Computed values

| Compound | Case | Theory | Remark | Result |
|---|---|---|---|---|
| H3PO4-mediated Si–O bond scission in the SiO2 model cluster Si(OSiH3)F2-OSiH3 in water | associative attack at 1 molar etchant, with 2 more water molecules included explicitly | ωB97M-V/SMD//B3LYP-D4 | this method missed its lab check | gas-phase electronic energy term in the Gibbs free energy barrier ΔG‡ at 25 °C -6.3 kJ/mol; implicit solvation contribution to the free energy barrier at 25 °C 1.5 kJ/mol; ZPE correction to the activation free energy at 25 °C 6.2 kJ/mol; thermal enthalpy contribution to ΔG‡ at 25 °C -0.2 kJ/mol; −TΔ‡S (25 °C) 58.0 kJ/mol |
| F⁻/NH4⁺ etching of the Si-H bond of the Si(GeH3)3-H cluster (model for SiGe) in water | 3 additional explicit water molecules, 1 M preassociated etchant, associative pathway | ωB97M-V/SMD//B3LYP-D4 | this method missed its lab check | gas-phase electronic energy term in the Gibbs free energy barrier ΔG‡ at 25 °C 44.1 kJ/mol; implicit solvation contribution to the free energy barrier at 25 °C 20.2 kJ/mol; ZPE correction to the activation free energy at 25 °C -7.7 kJ/mol; thermal enthalpy contribution to ΔG‡ at 25 °C 4.7 kJ/mol; −TΔ‡S (25 °C) 44.0 kJ/mol |
| aqueous Si-O scission with HF2⁻ as the etching species (Si(OH)3-OSiH3 cluster for SiO2) | associative attack at 1 molar etchant, with 6 more water molecules included explicitly | ωB97M-V/SMD//B3LYP-D4 | this method missed its lab check | gas-phase electronic energy term in the Gibbs free energy barrier ΔG‡ at 25 °C -37.2 kJ/mol; implicit solvation contribution to the free energy barrier at 25 °C 25.7 kJ/mol; ZPE correction to the activation free energy at 25 °C 10.9 kJ/mol; thermal enthalpy contribution to ΔG‡ at 25 °C -2.8 kJ/mol; −TΔ‡S (25 °C) 59.5 kJ/mol |
| Ge-Ge bond oxidation of GeH(OH)2-GeH3 (germanium cluster model) by H2O2 with HCl in aqueous solution | stepwise oxidation by 1 molar preassociated etchant with 3 added explicit waters | ωB97M-V/SMD//B3LYP-D4 | this method missed its lab check; B3LYP-D4 and ωB97M-V disagree, so the saddle may be misplaced; probably too high, as this functional overestimates saddles with a long O-O bond; ωB97M-V's barriers for Ge and SiGe are far above those from measured etch rates | gas-phase electronic energy term in the Gibbs free energy barrier ΔG‡ at 25 °C 37.6 kJ/mol; implicit solvation contribution to the free energy barrier at 25 °C 48.9 kJ/mol; ZPE correction to the activation free energy at 25 °C -1.1 kJ/mol; thermal enthalpy contribution to ΔG‡ at 25 °C -0.9 kJ/mol; −TΔ‡S (25 °C) 56.5 kJ/mol |
| Si-O bond rupture in the Si(C6H5)(OH)2-OSiH3 model cluster by acid hydrolysis with H3O⁺(aq), representing a low-k film or a silane monolayer | associative attack at 1 molar etchant, with 3 more water molecules included explicitly | ωB97M-V/SMD//B3LYP-D4 | this method missed its lab check; probably too high, as the hydronium must stay beside the bond | gas-phase electronic energy term in the Gibbs free energy barrier ΔG‡ at 25 °C -41.0 kJ/mol; implicit solvation contribution to the free energy barrier at 25 °C 54.8 kJ/mol; ZPE correction to the activation free energy at 25 °C 5.7 kJ/mol; thermal enthalpy contribution to ΔG‡ at 25 °C -4.1 kJ/mol; −TΔ‡S (25 °C) 64.3 kJ/mol |
| reaction of OH⁻ with Si(CH2OH)(OH)2-OSiH3 in water that breaks the Si-O bond (cluster model of a low-k film or silane monolayer) | associative attack at 1 molar etchant, with 3 more water molecules included explicitly | ωB97M-V/SMD//B3LYP-D4 | this method missed its lab check | gas-phase electronic energy term in the Gibbs free energy barrier ΔG‡ at 25 °C 22.8 kJ/mol; implicit solvation contribution to the free energy barrier at 25 °C 14.6 kJ/mol; ZPE correction to the activation free energy at 25 °C 1.8 kJ/mol; thermal enthalpy contribution to ΔG‡ at 25 °C -5.0 kJ/mol; −TΔ‡S (25 °C) 13.4 kJ/mol |
| aqueous oxidation of the Si-Si bond of SiH(OSiH3)(SiH3)-SiH3 (a cluster model of silicon's native oxide) by peracetic acid with HF | stepwise oxidation by 1 molar preassociated etchant with 3 added explicit waters | ωB97M-V/SMD//B3LYP-D4 | this method missed its lab check | gas-phase electronic energy term in the Gibbs free energy barrier ΔG‡ at 25 °C 28.3 kJ/mol; implicit solvation contribution to the free energy barrier at 25 °C 2.9 kJ/mol; ZPE correction to the activation free energy at 25 °C 1.8 kJ/mol; thermal enthalpy contribution to ΔG‡ at 25 °C -2.3 kJ/mol; −TΔ‡S (25 °C) 61.5 kJ/mol |
| Ta-O hydrolysis step in acidic wet etching of Ta2O5 (modeled by the TaO(OH)2-OTaO(OH)2 cluster) with aqueous H3O⁺ | hydrolytic pathway, 1 M etchant, 3 added explicit waters | ωB97M-V/SMD//B3LYP-D4 | this method missed its lab check; the metal has fewer neighbors than in many solids, so may react far more easily than its film; the metal may hold too few waters; ωB97M-V's barriers on metals are below measured ones; forms with a further bridge, which can be much lower, were left out | gas-phase electronic energy term in the Gibbs free energy barrier ΔG‡ at 25 °C 80.7 kJ/mol; implicit solvation contribution to the free energy barrier at 25 °C -13.0 kJ/mol; ZPE correction to the activation free energy at 25 °C 0.5 kJ/mol; thermal enthalpy contribution to ΔG‡ at 25 °C -1.7 kJ/mol; −TΔ‡S (25 °C) 1.3 kJ/mol |
| HF-induced Si–C bond rupture in SiF3-CH2CH2SiH3 (a molecular model of SiC or SiCO) in aqueous media | associative attack at 1 molar etchant, with 3 more water molecules included explicitly | ωB97M-V/SMD//B3LYP-D4 | this method missed its lab check | gas-phase electronic energy term in the Gibbs free energy barrier ΔG‡ at 25 °C 119.5 kJ/mol; implicit solvation contribution to the free energy barrier at 25 °C -33.3 kJ/mol; ZPE correction to the activation free energy at 25 °C -1.3 kJ/mol; thermal enthalpy contribution to ΔG‡ at 25 °C 0.2 kJ/mol; −TΔ‡S (25 °C) 51.4 kJ/mol |
| H3PO4-facilitated water attack on cluster-modeled SiGe (GeH3-SiH3) with Ge-Si bond rupture in an aqueous medium | microsolvated by 3 additional H2O, c(etchant) = 1 mol/L, direct path without an adduct | ωB97M-V/SMD//B3LYP-D4 | this method missed its lab check; ωB97M-V's barriers for Ge and SiGe are far above those from measured etch rates | gas-phase electronic energy term in the Gibbs free energy barrier ΔG‡ at 25 °C 164.1 kJ/mol; implicit solvation contribution to the free energy barrier at 25 °C -7.7 kJ/mol; ZPE correction to the activation free energy at 25 °C -9.7 kJ/mol; thermal enthalpy contribution to ΔG‡ at 25 °C 1.6 kJ/mol; −TΔ‡S (25 °C) 45.8 kJ/mol |
| NH3-facilitated water attack on cluster-modeled SiCN (Si(CH3)(OH)2-NHSiH3) with Si-N bond rupture in an aqueous medium | associative attack at 1 molar etchant, with 3 more water molecules included explicitly | ωB97M-V/SMD//B3LYP-D4 | this method missed its lab check; ωB97M-V's Si-N barriers are far below those from measured etch rates | gas-phase electronic energy term in the Gibbs free energy barrier ΔG‡ at 25 °C -18.8 kJ/mol; implicit solvation contribution to the free energy barrier at 25 °C 26.2 kJ/mol; ZPE correction to the activation free energy at 25 °C 9.9 kJ/mol; thermal enthalpy contribution to ΔG‡ at 25 °C -5.9 kJ/mol; −TΔ‡S (25 °C) 69.3 kJ/mol |
| H3PO4-mediated Zr–O bond scission in the ZrO2 model cluster Zr(OH)3-OZr(OH)3 in water | microsolvated by 2 extra waters, 1 mol/L etchant, metal binds the entering ligand first | ωB97M-V/SMD//B3LYP-D4 | this method missed its lab check; another path, with a much lower barrier, may be taken instead; the metal has fewer neighbors than in many solids, so may react far more easily than its film; the metal may hold too few waters; ωB97M-V's barriers on metals are below measured ones; forms with a further bridge, which can be much lower, were left out | gas-phase electronic energy term in the Gibbs free energy barrier ΔG‡ at 25 °C 200.8 kJ/mol; implicit solvation contribution to the free energy barrier at 25 °C -150.3 kJ/mol; ZPE correction to the activation free energy at 25 °C -1.1 kJ/mol; thermal enthalpy contribution to ΔG‡ at 25 °C -1.7 kJ/mol; −TΔ‡S (25 °C) 2.8 kJ/mol |
| the aqueous cleavage of the Si-O bond of SiF3-OSi(OH)3 (a cluster model of SiO2) by H3PO4 | 1 further explicit water, etchant at 1 mol/L, associative path | ωB97M-V/SMD//B3LYP-D4 | this method missed its lab check | gas-phase electronic energy term in the Gibbs free energy barrier ΔG‡ at 25 °C -49.7 kJ/mol; implicit solvation contribution to the free energy barrier at 25 °C 29.0 kJ/mol; ZPE correction to the activation free energy at 25 °C 8.3 kJ/mol; thermal enthalpy contribution to ΔG‡ at 25 °C -4.1 kJ/mol; −TΔ‡S (25 °C) 62.5 kJ/mol |
| solution-phase oxidation by ClO⁻ of the Si–Si linkage in SiH(OH)2–SiH3 (a cluster mimicking silicon, with water as solvent) | 3 more waters included explicitly, 1 mol dm⁻³ etchant, oxidation proceeds stepwise | ωB97M-V/SMD//B3LYP-D4 | this method missed its lab check; only the oxidant's O transfer was searched, and its Cl transfer may be much faster | gas-phase electronic energy term in the Gibbs free energy barrier ΔG‡ at 25 °C -88.3 kJ/mol; implicit solvation contribution to the free energy barrier at 25 °C 57.7 kJ/mol; ZPE correction to the activation free energy at 25 °C 11.2 kJ/mol; thermal enthalpy contribution to ΔG‡ at 25 °C -1.6 kJ/mol; −TΔ‡S (25 °C) 56.8 kJ/mol |
| aqueous oxidation of the Si-B bond of SiH2(OH)-BH3⁻ (a cluster model of boron-doped silicon) by H2O2 with NH3 | one-step oxidation mechanism, with 3 additional explicit waters, etchant as a preformed complex at 1 M | ωB97M-V/SMD//B3LYP-D4 | this method missed its lab check | gas-phase electronic energy term in the Gibbs free energy barrier ΔG‡ at 25 °C 41.4 kJ/mol; implicit solvation contribution to the free energy barrier at 25 °C 9.8 kJ/mol; ZPE correction to the activation free energy at 25 °C 8.4 kJ/mol; thermal enthalpy contribution to ΔG‡ at 25 °C -1.9 kJ/mol; −TΔ‡S (25 °C) 53.6 kJ/mol |
| the aqueous cleavage of the Si-N bond of Si(OH)3-N(SiH3)2 (a cluster model of silicon nitride) by H3PO4 with H3O⁺ | 3 further explicit waters, etchant at 1 mol/L, its parts already together, associative path | ωB97M-V/SMD//B3LYP-D4 | this method missed its lab check; ωB97M-V's Si-N barriers are far below those from measured etch rates | gas-phase electronic energy term in the Gibbs free energy barrier ΔG‡ at 25 °C -65.6 kJ/mol; implicit solvation contribution to the free energy barrier at 25 °C 43.3 kJ/mol; ZPE correction to the activation free energy at 25 °C 18.9 kJ/mol; thermal enthalpy contribution to ΔG‡ at 25 °C -2.9 kJ/mol |
| aqueous cleavage of the Si-O bond of Si(OH)3-OGe(OH)3 (a cluster model of SiGe's oxide) by HF with HCl | 3 additional explicit water molecules, 1 M preassociated etchant, associative pathway | ωB97M-V/SMD//B3LYP-D4 | this method missed its lab check | gas-phase electronic energy term in the Gibbs free energy barrier ΔG‡ at 25 °C -115.8 kJ/mol; implicit solvation contribution to the free energy barrier at 25 °C 80.9 kJ/mol; ZPE correction to the activation free energy at 25 °C 23.3 kJ/mol; thermal enthalpy contribution to ΔG‡ at 25 °C -5.1 kJ/mol; −TΔ‡S (25 °C) 68.8 kJ/mol |
| the aqueous cleavage of the Si-Si bond of SiF3-SiH2PH2 (a cluster model of phosphorus-doped silicon) by OH⁻ | 3 further explicit waters, etchant at 1 mol/L, associative path | ωB97M-V/SMD//B3LYP-D4 | this method missed its lab check | gas-phase electronic energy term in the Gibbs free energy barrier ΔG‡ at 25 °C 44.3 kJ/mol; implicit solvation contribution to the free energy barrier at 25 °C 32.0 kJ/mol; ZPE correction to the activation free energy at 25 °C -7.2 kJ/mol; thermal enthalpy contribution to ΔG‡ at 25 °C -0.4 kJ/mol; −TΔ‡S (25 °C) -0.2 kJ/mol |
| HF-mediated Ge–Si bond scission in the SiGe model cluster GeH2(SiH3)-SiH3 in water | microsolvated by 4 additional H2O, c(etchant) = 1 mol/L, direct path without an adduct | ωB97M-V/SMD//B3LYP-D4 | this method missed its lab check; ωB97M-V's barriers for Ge and SiGe are far above those from measured etch rates | gas-phase electronic energy term in the Gibbs free energy barrier ΔG‡ at 25 °C 155.0 kJ/mol; implicit solvation contribution to the free energy barrier at 25 °C -24.3 kJ/mol; ZPE correction to the activation free energy at 25 °C -6.4 kJ/mol; thermal enthalpy contribution to ΔG‡ at 25 °C 3.8 kJ/mol; −TΔ‡S (25 °C) 44.0 kJ/mol |
| peroxyacetic acid/HF oxidation of the Si-Si bond in the silicon cluster model SiH(OH)2-SiH3, in water | stepwise oxidation by 1 molar preassociated etchant with 3 added explicit waters | ωB97M-V/SMD//B3LYP-D4 | this method missed its lab check | gas-phase electronic energy term in the Gibbs free energy barrier ΔG‡ at 25 °C 20.4 kJ/mol; implicit solvation contribution to the free energy barrier at 25 °C -1.7 kJ/mol; ZPE correction to the activation free energy at 25 °C 2.9 kJ/mol; thermal enthalpy contribution to ΔG‡ at 25 °C 1.5 kJ/mol; −TΔ‡S (25 °C) 46.9 kJ/mol |
| breaking of the Si-N bond by F⁻(aq) in silicon nitride modeled as the cluster Si(OH)3-NHSiH3 | associative attack at 1 molar etchant, with 6 more water molecules included explicitly | ωB97M-V/SMD//B3LYP-D4 | this method missed its lab check; ωB97M-V's Si-N barriers are far below those from measured etch rates | gas-phase electronic energy term in the Gibbs free energy barrier ΔG‡ at 25 °C -66.5 kJ/mol; implicit solvation contribution to the free energy barrier at 25 °C 50.0 kJ/mol; ZPE correction to the activation free energy at 25 °C 4.8 kJ/mol; thermal enthalpy contribution to ΔG‡ at 25 °C -4.1 kJ/mol; −TΔ‡S (25 °C) 63.7 kJ/mol |
| aqueous H2SO5 oxidation of Si(OH)2F-CH2SiH3 at its Si-C bond (cluster model of SiC or SiCO) | stepwise oxidation by 1 molar preassociated etchant with 3 added explicit waters | ωB97M-V/SMD//B3LYP-D4 | this method missed its lab check; probably too high, as this functional overestimates saddles with a long O-O bond | gas-phase electronic energy term in the Gibbs free energy barrier ΔG‡ at 25 °C 61.8 kJ/mol; implicit solvation contribution to the free energy barrier at 25 °C 19.7 kJ/mol; ZPE correction to the activation free energy at 25 °C 0.3 kJ/mol; thermal enthalpy contribution to ΔG‡ at 25 °C -3.9 kJ/mol; −TΔ‡S (25 °C) 63.1 kJ/mol |
| wet etching of the Si-N bond of Si(NH2)2-NH in ring cluster Si(NH2)2NH(SiH2NH)3 (silicon nitride model) by water | associative route in pure H₂O, 3 explicit waters in addition to the reactants | ωB97M-V/SMD//B3LYP-D4 | this method missed its lab check; ωB97M-V's Si-N barriers are far below those from measured etch rates | gas-phase electronic energy term in the Gibbs free energy barrier ΔG‡ at 25 °C 27.1 kJ/mol; implicit solvation contribution to the free energy barrier at 25 °C 2.9 kJ/mol; ZPE correction to the activation free energy at 25 °C 6.4 kJ/mol; thermal enthalpy contribution to ΔG‡ at 25 °C -2.2 kJ/mol; −TΔ‡S (25 °C) 50.9 kJ/mol |
| the aqueous cleavage of the Si-O bond of Si(OSiH3)3-OSiH3 (a cluster model of SiO2) by two HF | 3 further explicit waters, etchant at 1 mol/L, its parts already together, associative path | ωB97M-V/SMD//B3LYP-D4 | this method missed its lab check | gas-phase electronic energy term in the Gibbs free energy barrier ΔG‡ at 25 °C 2.3 kJ/mol; implicit solvation contribution to the free energy barrier at 25 °C -16.2 kJ/mol; ZPE correction to the activation free energy at 25 °C 11.5 kJ/mol; thermal enthalpy contribution to ΔG‡ at 25 °C -4.5 kJ/mol; −TΔ‡S (25 °C) 73.1 kJ/mol |
| the aqueous cleavage of the Si-Si bond of SiH2(SiH3)-SiH3 (a cluster model of silicon) by OH⁻ | 2 further explicit waters, etchant at 1 mol/L, associative path | ωB97M-V/SMD//B3LYP-D4 | this method missed its lab check | gas-phase electronic energy term in the Gibbs free energy barrier ΔG‡ at 25 °C -110.7 kJ/mol; implicit solvation contribution to the free energy barrier at 25 °C 99.4 kJ/mol; ZPE correction to the activation free energy at 25 °C 6.4 kJ/mol; thermal enthalpy contribution to ΔG‡ at 25 °C 2.6 kJ/mol; −TΔ‡S (25 °C) 40.7 kJ/mol |
| aqueous Si-Ge scission with NH2O⁻ as the etching species (Si(GeH3)2(OH)-GeH3 cluster for SiGe) | associative attack at 1 molar etchant, with 3 more water molecules included explicitly | ωB97M-V/SMD//B3LYP-D4 | this method missed its lab check; ωB97M-V's barriers for Ge and SiGe are far above those from measured etch rates | gas-phase electronic energy term in the Gibbs free energy barrier ΔG‡ at 25 °C 14.7 kJ/mol; implicit solvation contribution to the free energy barrier at 25 °C 20.7 kJ/mol; ZPE correction to the activation free energy at 25 °C -1.8 kJ/mol; thermal enthalpy contribution to ΔG‡ at 25 °C -3.9 kJ/mol; −TΔ‡S (25 °C) 10.4 kJ/mol |
| rupture of the Si–N linkage of the SiF2-NH moiety in a ring-shaped silicon nitride model cluster, SiF2NH(SiH2NH), by HF in water | associative attack at 1 molar etchant, with 3 more water molecules included explicitly | ωB97M-V/SMD//B3LYP-D4 | this method missed its lab check; ωB97M-V's Si-N barriers are far below those from measured etch rates | gas-phase electronic energy term in the Gibbs free energy barrier ΔG‡ at 25 °C -0.2 kJ/mol; implicit solvation contribution to the free energy barrier at 25 °C -13.8 kJ/mol; ZPE correction to the activation free energy at 25 °C 0.3 kJ/mol; thermal enthalpy contribution to ΔG‡ at 25 °C 1.7 kJ/mol; −TΔ‡S (25 °C) 44.4 kJ/mol |
| Ge(OH)3-GeH3 germanium cluster model with its Ge-Ge bond oxidized by peroxyacetic acid and HF in aqueous solution | stepwise oxidation by 1 molar preassociated etchant with 3 added explicit waters | ωB97M-V/SMD//B3LYP-D4 | this method missed its lab check; ωB97M-V's barriers for Ge and SiGe are far above those from measured etch rates | gas-phase electronic energy term in the Gibbs free energy barrier ΔG‡ at 25 °C 21.5 kJ/mol; implicit solvation contribution to the free energy barrier at 25 °C 5.1 kJ/mol; ZPE correction to the activation free energy at 25 °C 10.7 kJ/mol; thermal enthalpy contribution to ΔG‡ at 25 °C -1.0 kJ/mol; −TΔ‡S (25 °C) 59.3 kJ/mol |
| aqueous cleavage of the Si-Ge bond of SiH-Ge at a corner of a ten-atom cage cut from silicon and capped with H, as on a (111) face, with Si elsewhere (a cluster model of SiGe) by HF2⁻ | associative attack at 1 molar etchant, with 3 more water molecules included explicitly | ωB97M-V/SMD//B3LYP-D4 | this method missed its lab check; rough, as its top isn't a saddle; ωB97M-V's barriers for Ge and SiGe are far above those from measured etch rates | gas-phase electronic energy term in the Gibbs free energy barrier ΔG‡ at 25 °C -55.8 kJ/mol; implicit solvation contribution to the free energy barrier at 25 °C 88.5 kJ/mol; ZPE correction to the activation free energy at 25 °C 2.4 kJ/mol; thermal enthalpy contribution to ΔG‡ at 25 °C 3.3 kJ/mol; −TΔ‡S (25 °C) 49.0 kJ/mol |
| the aqueous cleavage of the Ge-Ge bond of Ge(OGeH3)2(GeH3)-GeH3 (a cluster model of germanium under its native oxide) by HF2⁻ | 3 further explicit waters, etchant at 1 mol/L, direct path with no adduct | ωB97M-V/SMD//B3LYP-D4 | this method missed its lab check; ωB97M-V's barriers for Ge and SiGe are far above those from measured etch rates | gas-phase electronic energy term in the Gibbs free energy barrier ΔG‡ at 25 °C -2.8 kJ/mol; implicit solvation contribution to the free energy barrier at 25 °C 58.6 kJ/mol; ZPE correction to the activation free energy at 25 °C 1.6 kJ/mol; thermal enthalpy contribution to ΔG‡ at 25 °C -1.2 kJ/mol; −TΔ‡S (25 °C) 58.6 kJ/mol |
| breaking of the Si-N bond by OH⁻(aq) in SiN_x modeled as the cluster Si(NH2)3-NH2 | associative attack at 1 molar etchant, with 6 more water molecules included explicitly | ωB97M-V/SMD//B3LYP-D4 | this method missed its lab check; ωB97M-V's Si-N barriers are far below those from measured etch rates | gas-phase electronic energy term in the Gibbs free energy barrier ΔG‡ at 25 °C -0.2 kJ/mol; implicit solvation contribution to the free energy barrier at 25 °C -7.2 kJ/mol; ZPE correction to the activation free energy at 25 °C 10.8 kJ/mol; thermal enthalpy contribution to ΔG‡ at 25 °C -1.1 kJ/mol; −TΔ‡S (25 °C) 52.0 kJ/mol |
| the aqueous cleavage of the Si-O bond of SiF3-OSiH3 (a cluster model of SiO2) by acid hydrolysis with H3O⁺ | 1 further explicit water, etchant at 1 mol/L, associative path | ωB97M-V/SMD//B3LYP-D4 | this method missed its lab check; with so few waters the barrier may be far off | gas-phase electronic energy term in the Gibbs free energy barrier ΔG‡ at 25 °C 23.5 kJ/mol; implicit solvation contribution to the free energy barrier at 25 °C 13.5 kJ/mol; ZPE correction to the activation free energy at 25 °C 17.6 kJ/mol; thermal enthalpy contribution to ΔG‡ at 25 °C -4.9 kJ/mol; −TΔ‡S (25 °C) 55.9 kJ/mol |